Calculated properties

SnHf₂Se₆ in #148 was studied in DFT-LDA, where its formation energy from the elements equals -0.94 eV per atom.

Within r2SCAN meta-GGA, Cu3Au-type InNi₃ is found to have an average DOS within approximately ±0.2 eV of the Fermi level of 0.689 states/eV per atom, a mean Fermi speed of 2.979 10⁵ m/s, a spin polarization near the Fermi level of -64.24 % and a max. atomic spin moment ms of 0.354 Bohr magnetons.